First-principles data

Task: estimate the ωB97M-V/SMD//B3LYP-D4 with 12 explicit outer waters and a learned potential's vibrations result for the aqueous conversion of [MoCl(OH)3(H2O)2] (octahedral, triplet) to [MoCl(OH)3(H2O)] (trigonal bipyramidal, triplet) (liquid water as the balancing species) (remark: not checked against measurements; unsure by about 10 kJ/mol).
Answer: standard Gibbs energy change (ΔG°, 25 °C) 16.0 kJ/mol

Q: What does LC-ωPBE-D3(BJ)/SMD//B3LYP-D4 with no outer waters give for the aqueous conversion of [In(C2H7NO)2(H2O)2]³⁺ (distorted octahedral, singlet, ligand bound by 2 alcohol OH and 2 amine N, protonated at coordinated alcohol O ×2) to [In(C2H7NO)2(H2O)4]³⁺ (pentagonal bipyramidal, singlet, ligand bound by 1 alcohol OH and 2 amine N, protonated at alcohol O and coordinated alcohol O) (balanced by liquid water; ligand, in any protonation state: ethanolamine) (remark: not checked against measurements)?
A: The standard Gibbs energy change (ΔG°, 25 °C) is 36.8 kJ/mol.

Task: estimate the LC-ωPBE-D3(BJ)/SMD//B3LYP-D4 with no outer waters result for the aqueous conversion of [MoO(O2)3]²⁻ (roughly pentagonal bipyramidal, singlet, ligand bound by 6 O) to [MoO(HO2)(O2)2(OH)]²⁻ (pentagonal bipyramidal, singlet, ligand bound by 5 O, protonated at O) (balanced by liquid water; ligand, in any protonation state: peroxide) (remark: not checked against measurements).
Answer: standard Gibbs energy change (ΔG°, 25 °C) 27.1 kJ/mol

Task: estimate the LC-ωPBE-D3(BJ)/SMD//B3LYP-D4 with no outer waters result for the aqueous conversion of [NiCl2(OH)(H2O)3]⁻ (octahedral, triplet) to [NiCl2(OH)(H2O)]⁻ (tetrahedral, triplet) (liquid water as the balancing species) (remark: not checked against measurements).
Answer: standard Gibbs energy change (ΔG°, 25 °C) -11.4 kJ/mol

Q: What does ωB97M-V/SMD//B3LYP-D4 with no outer waters give for the aqueous conversion of [Co(C3H5NO2S)(H2O)3] (octahedral, quartet, ligand bound by 1 amine N, 1 carboxyl O and 1 thiol S) to [Co(C3H5NO2S)(H2O)4] (octahedral, quartet, ligand bound by 1 amine N and 1 thiol S) (balanced by liquid water; ligand, in any protonation state: L-cysteinate) (remark: not checked against measurements)?
A: The standard Gibbs energy change (ΔG°, 25 °C) is 17.7 kJ/mol.

Q: What does LC-ωPBE-D3(BJ)/SMD//B3LYP-D4 with no outer waters give for the aqueous conversion of [Sn(C6H6O7)(OH)2(H2O)2] (distorted octahedral, singlet, ligand bound by 1 alcohol O and 1 carboxyl O, protonated at carboxyl O ×2) to [Sn(C6H6O7)(OH)2(H2O)] (octahedral, singlet, ligand bound by 1 alcohol O and 2 carboxyl O, protonated at carboxyl O ×2) (balanced by liquid water; ligand, in any protonation state: citrate) (remark: not checked against measurements)?
A: The standard Gibbs energy change (ΔG°, 25 °C) is 7.0 kJ/mol.

Task: estimate the LC-ωPBE-D3(BJ)/SMD//B3LYP-D4 with no outer waters result for the aqueous conversion of [SnF(H2O)3]⁺ (distorted seesaw, singlet) to [SnF(H2O)2]⁺ (trigonal pyramidal, singlet) (liquid water as the balancing species) (remark: not checked against measurements).
Answer: standard Gibbs energy change (ΔG°, 25 °C) -0.4 kJ/mol

Task: estimate the PBE0-D3(BJ)/SMD//B3LYP-D4 with no outer waters result for the aqueous conversion of [NbO(NH2OH)(OH)3(H2O)] (distorted octahedral, singlet, ligand bound by 1 O on N, protonated at amine N) to [NbO(NH2O)(OH)2(H2O)2] (pentagonal bipyramidal, singlet, ligand bound by 1 O on N and 1 amine N) (balanced by liquid water; ligand, in any protonation state: hydroxylamine) (remark: not checked against measurements).
Answer: standard Gibbs energy change (ΔG°, 25 °C) -2.0 kJ/mol

Q: What does ωB97M-V/SMD//B3LYP-D4 with no outer waters give for the aqueous conversion of [Zn(C2H8N2)(H2O)4]²⁺ (octahedral, singlet, ligand bound by 2 amine N) to [Zn(C2H8N2)(H2O)3]²⁺ (trigonal bipyramidal, singlet, ligand bound by 2 amine N) (balanced by liquid water; ligand, in any protonation state: ethylenediamine) (remark: not checked against measurements)?
A: The standard Gibbs energy change (ΔG°, 25 °C) is 3.8 kJ/mol.

Q: What does r²SCAN-D4/SMD//B3LYP-D4 with no outer waters give for the aqueous conversion of [Mn(HO2)(H2O)5]⁺ (octahedral, sextet, ligand bound by 1 O, protonated at O) to [Mn(HO2)(H2O)4]⁺ (trigonal bipyramidal, sextet, ligand bound by 1 O, protonated at O) (balanced by liquid water; ligand, in any protonation state: peroxide) (remark: not checked against measurements)?
A: The standard Gibbs energy change (ΔG°, 25 °C) is 7.8 kJ/mol.

Q: What does r²SCAN-D4/SMD//B3LYP-D4 with no outer waters give for the aqueous conversion of [Zn(C4H5O6)(H2O)4]⁺ (octahedral, singlet, ligand bound by 1 alcohol OH and 1 carboxyl O, protonated at alcohol O, carboxyl O and coordinated alcohol O) to [Zn(C4H5O6)(H2O)3]⁺ (trigonal bipyramidal, singlet, ligand bound by 1 alcohol OH and 1 carboxyl O, protonated at alcohol O, carboxyl O and coordinated alcohol O) (balanced by liquid water; ligand, in any protonation state: L-tartrate) (remark: not checked against measurements)?
A: The standard Gibbs energy change (ΔG°, 25 °C) is 20.4 kJ/mol.

Task: estimate the PBE0-D3(BJ)/SMD//B3LYP-D4 with no outer waters result for the aqueous conversion of [Y(H2O)8]³⁺ (square antiprismatic, singlet) to [Y(H2O)9]³⁺ (tricapped trigonal prismatic, singlet) (liquid water as the balancing species) (remark: not checked against measurements).
Answer: standard Gibbs energy change (ΔG°, 25 °C) 19.5 kJ/mol

Q: What does ωB97M-V/SMD//B3LYP-D4 with no outer waters give for the aqueous conversion of [Ce(C6H5O2)(H2O)7]²⁺ (capped square antiprismatic, doublet, ligand bound by 1 phenolic O and 1 phenolic OH, protonated at coordinated phenolic O) to [Ce(C6H5O2)(H2O)6]²⁺ (square antiprismatic, doublet, ligand bound by 1 phenolic O and 1 phenolic OH, protonated at coordinated phenolic O) (balanced by liquid water; ligand, in any protonation state: catecholate) (remark: not checked against measurements)?
A: The standard Gibbs energy change (ΔG°, 25 °C) is -4.3 kJ/mol.

Q: What does ωB97M-V/SMD//B3LYP-D4 with no outer waters give for the aqueous conversion of [Mn(NH3)2(H2O)4]²⁺ (octahedral, sextet) to [Mn(NH3)2(H2O)3]²⁺ (trigonal bipyramidal, sextet) (liquid water as the balancing species) (remark: not checked against measurements)?
A: The standard Gibbs energy change (ΔG°, 25 °C) is 15.3 kJ/mol.

Task: estimate the r²SCAN-D4/SMD//B3LYP-D4 with no outer waters result for the aqueous conversion of [RuF(OH)3(H2O)2] (octahedral, triplet) to [RuF(OH)3(H2O)2] (octahedral, singlet) (remark: not checked against measurements).
Answer: standard Gibbs energy change (ΔG°, 25 °C) 44.2 kJ/mol

Q: What does LC-ωPBE-D3(BJ)/SMD//B3LYP-D4 with no outer waters give for the aqueous conversion of [CrCl2(OH)2(H2O)2]⁻ (octahedral, quartet) to [CrCl2(OH)2(H2O)]⁻ (square pyramidal, quartet) (balanced by liquid water) (remark: not checked against measurements)?
A: The standard Gibbs energy change (ΔG°, 25 °C) is 17.7 kJ/mol.

Q: What does ωB97M-V/SMD//B3LYP-D4 with no outer waters give for the aqueous conversion of [VOCl2(H2O)3]⁺ (distorted octahedral, singlet) to [VOCl2(H2O)2]⁺ (square pyramidal, singlet) (liquid water as the balancing species) (remark: not checked against measurements)?
A: The standard Gibbs energy change (ΔG°, 25 °C) is 17.2 kJ/mol.

Task: estimate the r²SCAN-D4/SMD//B3LYP-D4 with no outer waters result for the aqueous conversion of [TiO(HPO4)(H2O)4] (distorted octahedral, singlet, ligand bound by 1 phosphoryl O, protonated at phosphoryl O) to [Ti(H2PO4)(OH)3(H2O)2] (octahedral, singlet, ligand bound by 1 phosphoryl O, protonated at phosphoryl O ×2) (balanced by liquid water; ligand, in any protonation state: phosphate) (remark: not checked against measurements).
Answer: standard Gibbs energy change (ΔG°, 25 °C) -12.5 kJ/mol

Q: What does PBE0-D3(BJ)/SMD//B3LYP-D4 with no outer waters give for the aqueous conversion of [Co(C2H3N3)(OH)(H2O)4]²⁺ (octahedral, singlet, ligand bound by 1 ring N, protonated at ring N) to [Co(C2H3N3)(OH)(H2O)4]²⁺ (octahedral, quintet, ligand bound by 1 ring N, protonated at ring N) (ligand, in any protonation state: 1,2,4-triazole) (remark: not checked against measurements)?
A: The standard Gibbs energy change (ΔG°, 25 °C) is -9.8 kJ/mol.

Task: estimate the PBE0-D3(BJ)/SMD//B3LYP-D4 with no outer waters result for the aqueous conversion of [Ge(OH)2(H2O)] (trigonal pyramidal, singlet) to [Ge(OH)2] (bent, singlet) (liquid water as the balancing species) (remark: not checked against measurements).
Answer: standard Gibbs energy change (ΔG°, 25 °C) 3.6 kJ/mol

Q: What does ωB97M-V/SMD//B3LYP-D4 with no outer waters give for the aqueous conversion of [Ge(C4H4O6)(OH)2(H2O)] (trigonal bipyramidal, singlet, ligand bound by 1 alcohol O and 1 carboxyl O, protonated at alcohol O and carboxyl O) to [Ge(C4H4O6)(OH)2] (tetrahedral, singlet, ligand bound by 1 alcohol O and 1 carboxyl O, protonated at alcohol O and carboxyl O) (balanced by liquid water; ligand, in any protonation state: L-tartrate) (remark: not checked against measurements)?
A: The standard Gibbs energy change (ΔG°, 25 °C) is 13.7 kJ/mol.

Q: What does LC-ωPBE-D3(BJ)/SMD//B3LYP-D4 with no outer waters give for the aqueous conversion of [TiF3(OH)2]⁻ (trigonal bipyramidal, singlet) to [TiOF3(H2O)]⁻ (square pyramidal, singlet) (balanced by liquid water) (remark: not checked against measurements)?
A: The standard Gibbs energy change (ΔG°, 25 °C) is -2.2 kJ/mol.

Q: What does ωB97M-V/SMD//B3LYP-D4 with 12 explicit outer waters and a learned potential's vibrations give for the aqueous conversion of [Ni(NH2OH)(H2O)5]²⁺ (octahedral, triplet, ligand bound by 1 amine N, protonated at O on N) to [Ni(NH2OH)(H2O)5]²⁺ (octahedral, triplet, ligand bound by 1 O on N, protonated at amine N) (ligand, in any protonation state: hydroxylamine) (remark: not checked against measurements; unsure by about 10 kJ/mol)?
A: The standard Gibbs energy change (ΔG°, 25 °C) is 11.0 kJ/mol.

Task: estimate the PBE0-D3(BJ)/SMD//B3LYP-D4 with no outer waters result for the aqueous conversion of [AsO2(H3SiO4)(OH)]⁻ (tetrahedral, singlet, ligand bound by 1 O, protonated at O ×3) to [As(H3SiO4)(OH)5]⁻ (octahedral, singlet, ligand bound by 1 O, protonated at O ×3) (balanced by liquid water; ligand, in any protonation state: silicate) (remark: not checked against measurements).
Answer: standard Gibbs energy change (ΔG°, 25 °C) 42.9 kJ/mol

Task: estimate the LC-ωPBE-D3(BJ)/SMD//B3LYP-D4 with no outer waters result for the aqueous conversion of [MoO2Cl2(OH)]²⁻ (trigonal bipyramidal, doublet) to [MoOCl2(OH)3]²⁻ (octahedral, doublet) (liquid water as the balancing species) (remark: not checked against measurements).
Answer: standard Gibbs energy change (ΔG°, 25 °C) 9.5 kJ/mol

Task: estimate the LC-ωPBE-D3(BJ)/SMD//B3LYP-D4 with no outer waters result for the aqueous conversion of [Mg(C2H3O2)(H2O)5]⁺ (octahedral, singlet, ligand bound by 1 carboxyl O) to [Mg(C2H3O2)(H2O)4]⁺ (octahedral, singlet, ligand bound by 2 carboxyl O) (balanced by liquid water; ligand, in any protonation state: acetate) (remark: not checked against measurements).
Answer: standard Gibbs energy change (ΔG°, 25 °C) 2.9 kJ/mol

Q: What does LC-ωPBE-D3(BJ)/SMD//B3LYP-D4 with no outer waters give for the aqueous conversion of [YF3(OH)(H2O)2]⁻ (distorted octahedral, singlet) to [YF3(OH)(H2O)]⁻ (trigonal bipyramidal, singlet) (liquid water as the balancing species) (remark: not checked against measurements)?
A: The standard Gibbs energy change (ΔG°, 25 °C) is 1.6 kJ/mol.

Task: estimate the LC-ωPBE-D3(BJ)/SMD//B3LYP-D4 with no outer waters result for the aqueous conversion of [Ti(C4H6NO4)(OH)3(H2O)] (distorted octahedral, singlet, ligand bound by 1 amine N and 1 carboxyl O, protonated at carboxyl O) to [Ti(C4H5NO4)(OH)2(H2O)] (octahedral, singlet, ligand bound by 1 amine N and 2 carboxyl O) (balanced by liquid water; ligand, in any protonation state: L-aspartate) (remark: not checked against measurements).
Answer: standard Gibbs energy change (ΔG°, 25 °C) -22.4 kJ/mol

Task: estimate the PBE0-D3(BJ)/SMD//B3LYP-D4 with no outer waters result for aqueous [InCl2(OH)(H2O)3] (oct, singlet) → [InCl2(OH)(H2O)2] (TBP, singlet) conversion (liquid water as the balancing species) (remark: not checked against measurements).
Answer: standard Gibbs energy change (ΔG°, 25 °C) -5.8 kJ/mol

Task: estimate the ωB97M-V/SMD//B3LYP-D4 with no outer waters result for the aqueous conversion of [Ge(C2H3O2)(OH)3(H2O)] (trigonal bipyramidal, singlet, ligand bound by 1 carboxyl O) to [Ge(C2H3O2)(OH)3] (tetrahedral, singlet, ligand bound by 1 carboxyl O) (balanced by liquid water; ligand, in any protonation state: acetate) (remark: not checked against measurements).
Answer: standard Gibbs energy change (ΔG°, 25 °C) -17.0 kJ/mol

Task: estimate the r²SCAN-D4/SMD//B3LYP-D4 with no outer waters result for the aqueous conversion of [NiF3(H2O)3]⁻ (octahedral, triplet) to [NiF3(H2O)2]⁻ (square pyramidal, triplet) (liquid water as the balancing species) (remark: not checked against measurements).
Answer: standard Gibbs energy change (ΔG°, 25 °C) 12.0 kJ/mol

Q: What does r²SCAN-D4/SMD//B3LYP-D4 with no outer waters give for the aqueous conversion of [GaF2(OH)(H2O)3] (octahedral, singlet) to [GaF2(OH)(H2O)] (tetrahedral, singlet) (liquid water as the balancing species) (remark: not checked against measurements)?
A: The standard Gibbs energy change (ΔG°, 25 °C) is 4.0 kJ/mol.